Relaxed structures from a DFT study of these cases:
- bulk wurtzite Al0.86B0.14N; ordered alloy with zigzag chains of the rarer cation, stress-free
- bulk bcc W; stress-free
- a shorted capacitor of wurtzite Al0.86B0.14N (0001) between W(111) electrodes; 8 cation planes thick, ordered alloy with zigzag chains of the rarer cation, bcc W strained to fit the film, abrupt single-domain model

They can include metastable forms, forms that only their symmetry keeps from distorting, and reference structures, such as a clean host or a free molecule. Many lattices were held, and may come from another functional. Learned potentials proposed many of the starting structures, and made any amorphous part.

A periodic stack of film and electrode (48 Al, 8 B, 56 N and 27 W atoms), relaxed in r2SCAN+rVV10 with its third lattice vector free:
139
Lattice="8.0151 0 0 -4.021 6.9563 0 -1.8027 -0.9861 28.0436" pbc="T T T"
B 0.04 0.029 0.244
N 0.17 0.056 1.811
N 5.163 0.959 1.809
N -0.625 3.037 1.776
N 4.505 3.967 1.806
N 1.667 4.979 1.784
N -1.345 6.121 1.839
N 2.159 1.808 1.866
Al 3.941 2.264 2.326
B 1.608 0.33 2.387
Al 6.918 1.318 2.356
Al 1.113 3.297 2.37
Al -1.792 4.357 2.368
Al 3.427 5.38 2.355
Al 0.459 6.299 2.369
N 1.494 0.295 4.056
N 3.965 2.306 4.228
N 1.159 3.347 4.248
N -1.761 4.281 4.247
N 0.464 6.307 4.248
N -1.018 1.197 4.275
N 3.456 5.518 4.275
B 0.034 0.027 4.736
Al 5.181 0.986 4.777
Al 2.208 1.902 4.755
Al -0.572 2.961 4.801
Al 4.502 4.012 4.781
Al 1.702 5.041 4.797
Al -1.302 6.005 4.772
N 0.175 0.054 6.448
N 5.185 0.988 6.655
N 2.185 1.776 6.671
N -0.605 3.027 6.674
N 4.476 3.961 6.661
N 1.683 5 6.674
N -1.359 6.119 6.682
B 1.617 0.323 7.143
Al -1.065 1.295 7.173
Al 3.944 2.257 7.192
Al 1.15 3.285 7.2
Al -1.804 4.346 7.203
Al 3.444 5.411 7.178
Al 0.458 6.321 7.197
N 1.476 0.297 8.864
N -1.015 1.18 9.087
N 3.962 2.297 9.068
N 1.178 3.34 9.075
N -1.765 4.279 9.081
N 3.461 5.526 9.098
N 0.454 6.316 9.07
B 0.033 0.03 9.551
Al 5.179 0.984 9.615
Al 2.21 1.896 9.599
Al -0.561 2.954 9.6
Al 4.497 4.003 9.606
Al 1.69 5.047 9.609
Al -1.306 6.008 9.592
N 0.177 0.061 11.271
N 5.183 0.994 11.489
N 2.197 1.78 11.517
N -0.594 3.019 11.471
N 4.469 3.943 11.483
N 1.668 5.012 11.492
N -1.35 6.127 11.511
B 1.639 0.335 11.93
Al 3.433 5.39 11.948
Al -1.084 1.315 11.985
Al 1.145 3.297 12.049
Al -1.799 4.333 12.004
Al 3.958 2.251 12.091
Al 0.472 6.34 12.079
N 1.452 0.302 13.684
N -1.014 1.143 13.945
N 1.17 3.373 13.914
N -1.751 4.245 13.851
N 3.472 5.552 13.881
B -0.02 0.013 13.961
N 3.988 2.301 13.984
N 0.457 6.357 13.964
Al -1.313 5.962 14.385
Al 2.196 1.939 14.495
Al -0.559 2.947 14.499
Al -3.477 4.027 14.466
Al 1.697 5.075 14.533
Al 5.167 0.979 14.704
N -0.676 2.941 16.342
N -3.463 4.188 16.347
N -1.479 5.889 16.266
N 2.193 1.92 16.353
N 1.659 5.045 16.384
B -2.94 5.583 16.532
N 5.085 1.004 16.657
N 0.189 -0.292 17.02
Al -0.118 4.659 16.995
Al 3.186 0.536 17.114
Al 2.764 3.625 17.087
Al 0.508 1.687 17.205
Al -2.339 2.85 17.175
Al 6.273 -0.462 17.44
W 4.858 1.255 19.045
W -3.25 6.026 19.023
W 0.863 3.61 19.253
W 3.539 3.62 19.72
W -0.51 5.957 19.666
W -0.517 1.339 19.789
W 2.166 1.294 20.527
W -1.838 3.689 20.47
W 2.186 5.917 20.529
W 4.84 1.308 21.54
W -3.186 5.949 21.548
W 0.836 3.652 21.655
W -0.534 1.331 22.412
W 3.527 3.647 22.393
W -0.512 5.942 22.374
W 2.174 1.318 23.127
W -1.85 3.635 23.247
W 2.159 5.967 23.275
W 4.813 1.278 24.19
W 0.877 3.648 24.243
W -3.223 6.02 24.178
W 3.559 3.63 25.03
W -0.574 5.931 25.028
W -0.528 1.384 25.052
W 2.155 1.335 25.651
W -1.859 3.665 25.755
W 2.126 5.976 25.862
N -0.702 2.371 27.277
N -3.52 3.332 27.282
N -1.324 5.27 27.283
N -0.427 -0.677 27.534
N 2.149 1.322 27.593
N 5.235 0.103 27.658
N 1.719 4.622 27.662
Al -2.419 1.9 27.915
Al -0.024 4.05 27.914
Al -3.123 5.07 27.939
Al 3.417 -0.087 27.954
Al 0.307 0.944 27.988
Al 2.755 3.113 27.952
